Computed values

Calculations on Si2C5 (Pna21) with r2SCAN meta-GGA yield a high-frequency relative permittivity of 6.96, a lowest optical phonon frequency at Γ of 55 cm^-1, a highest optical phonon frequency for q → 0 including the nonanalytic term of 1751 cm^-1 and an average frequency of the IR-active modes of 161 cm^-1. Calculations on LaMg5Sb9Se9S11 (Cm) with r2SCAN with the gap of HSE06, with independent particles yield a maximum principal index of refraction at λ = 1310 nm of 2.94. With r2SCAN meta-GGA, we obtain for the (203) Sr4La5C18 surface (C2/m) a workfunction of 2.22 eV. With HSE06 hybrid DFT, we obtain for boron trioxide (B2O3) (Cm) a net magnetization of 0.00 μ_B/atom. With r2SCAN meta-GGA, we obtain for LiB12 (I-42m) a ΔE vs. competing phases of 108 meV/atom and a total DOS at the Fermi energy of 0.21 per eV per atom. With r2SCAN meta-GGA, we obtain for Mn2NiAl2B2 (Cmmm) an average volume per atom of 10.2 Å3/atom. Calculations on NbNi2Zn (P63/mmc) with r2SCAN meta-GGA yield an elastic shear modulus of 65 GPa and a modulus of elasticity in tension of 176 GPa. Calculations on RaUO4 (Pbcm) (temperature: 600) with Boltzmann equation in r2SCAN+U yield a r2SCAN+U direction-averaged lattice thermal conductivity κL at 600 K of 1.61 W m-1 K-1, a lowest directional κL at 600 K (r2SCAN+U, phonon BTE) of 1.27 W m-1 K-1, a κL,max/κL,min at 600 K from the r²SCAN+U phonon BTE of 1.47, a mean relative phonon linewidth at 600 K (BTE, r2SCAN+U) of 5.00 % and a wave-like tunneling fraction of the lattice thermal conductivity at 600 K from the Boltzmann transport equation with r2SCAN+U of 25.00 %. Calculations on Hf2Be2C3 (R-3m) with phonons alone in r2SCAN, at 300 K yield an electron mean free path λ at 300 K (r2SCAN) of 23.6 nm. Calculations on LuSi3O (P-3m1) with r2SCAN+rVV10 yield an average volume per atom of 17.6 Å3/atom. With r2SCAN meta-GGA, we obtain for copper tantalum telluride (Cu3TaTe4) (Pc) (remark: the magnetic order is undecided) a maximum atomic magnetic moment μ_max of 0.66 μ_B, a Js of 0.00 T, a Fermi-level spin polarization magnitude of 0.00 % and an energy advantage of parallel spin alignment over the best alternative arrangement of -3 meV per magnetic atom. With Boltzmann equation in r2SCAN+U, with Mg's mass set to 65.4, we obtain for Ca5Mg4V6O24 (I4122) (temperature: 300, mass of: Mg, mass: 65.4) a coherence fraction κC/κL at 300 K (r2SCAN+U, BTE, one element's mass changed) of 27.55 %, a ratio of four-phonon to total scattering for heat-transporting modes at T = 300 K in an r2SCAN+U BTE calculation with the mass of one atomic species altered of 4.2 %, a phonon mean free path at 50% cumulative lattice thermal conductivity at 300 K (BTE, r2SCAN+U, one element's mass changed) of 31.0 nm, a r²SCAN+U phonon BTE thermal conductivity in the a direction at 300 K with a modified mass for one atomic species of 3.03 W m-1 K-1, a b-axis κL at 300 K (r2SCAN+U, phonon BTE, one element's mass altered) of 3.03 W m-1 K-1 and a κL along c at 300 K (r2SCAN+U BTE, modified mass for one element) of 2.55 W m-1 K-1.